Computed values

1. PbSnIn<sub>7</sub> (P312): GGA-PBEsol volume 26.3 Å³ per atom
2. Ga<sub>2</sub>AlBaSi (I4mm): PET-MAD-S 1.6 (machine-learned potential) bulk elastic modulus 55 GPa
3. Zn<sub>2</sub>TiHf (P4mm): PET-MAD-S 1.6 (machine-learned potential) (remark: without LO-TO splitting) highest Γ-point phonon frequency 221 cm⁻¹
4. Ge<sub>7</sub>C (Pm): GFN1-xTB (tight binding) volume 21.3 Å³ per atom
5. BiNiBaO<sub>6</sub> (P312): GGA-PBEsol lowest optical phonon frequency at Γ (imaginary shown as negative) 84.15 cm⁻¹
6. wurtzite ZnSe (P63mc), +0.5% uniaxial strain along [11-20]: HSE calculated band gap 2.44 eV; vs lab value: unstrained ZnSe (wurtzite, P63mc): band gap = 2.8 eV
7. AuGeP (P3m1): PET-OMat-S (machine-learned potential) (remark: without LO-TO splitting) highest Γ-point phonon frequency 193 cm⁻¹
8. Cu<sub>3</sub>SrBaO<sub>5</sub> (Amm2): HSE volume 14.1 Å³ per atom
9. Mg<sub>4</sub>RbP<sub>2</sub>As (P4/mmm), uniaxially strained by +3.6% along [100]: PET-OMat-S+D3(BJ) (machine-learned potential) elastic strain energy 8.026 meV per atom, uniaxial tensile stress (negative in compression) 2.954 GPa
10. VRh (Pmma), on the lattice of CrRh: WC calculated band gap 0.00 eV
11. AlIn<sub>3</sub>As<sub>3</sub>Sb (Pmm2): BEEF-vdW volume 30.0 Å³ per atom
12. InGaB2N4 (I-42m), +0.8% biaxial strain in the (110) plane: GGA-PBEsol (remark: without LO-TO splitting) highest Γ-point phonon frequency 888 cm⁻¹
13. CdMgSe<sub>2</sub> (R3m): AM05 (remark: doubtful: it includes the strain energy of another functional's geometry) relative energy vs. the P-4m2 polymorph -0.05 meV per atom
14. Ti3W3Al2C4 (P-3m1): PET-MAD-S 1.6 (machine-learned potential) (remark: without LO-TO splitting) highest Γ-point phonon frequency 668 cm⁻¹
15. Y2AsTe (R-3m): GGA-PBEsol formation enthalpy -1.57 eV/atom
16. Al<sub>5</sub>NbTi<sub>2</sub> (Pmmm): GGA-PBEsol formation enthalpy -0.40 eV/atom
17. NbWO4 (P2/m): LDA (remark: doubtful: it includes the strain energy of another functional's geometry) formation enthalpy -2.17 eV/atom
18. body-centered cubic V, starting from a body-centered cubic lattice: GGA-PBEsol bulk elastic modulus 198 GPa; vs lab value: bulk modulus = 160 GPa (bcc)
19. RhRb<sub>4</sub>O<sub>4</sub> (C2/m): SCAN0 net spin moment 0.33 Bohr magnetons per atom
20. CsIBr<sub>2</sub> (R-3m): r²SCAN (remark: without LO-TO splitting) highest Γ-point phonon frequency 163 cm⁻¹
21. Al<sub>6</sub>Cu<sub>2</sub>YLa (Amm2): HSE calculated band gap 0.00 eV
22. Ge<sub>3</sub>S<sub>5</sub>Se (Cm): optB88-vdW calculated band gap 0.20 eV
23. PtMgZnSb (F-43m): GGA-PBEsol lowest optical phonon frequency at Γ (imaginary shown as negative) 50.92 cm⁻¹
24. Zn<sub>4</sub>BeSTe<sub>4</sub> (I-4): MACE-MPA-0 (machine-learned potential) (remark: without LO-TO splitting) highest Γ-point phonon frequency 459 cm⁻¹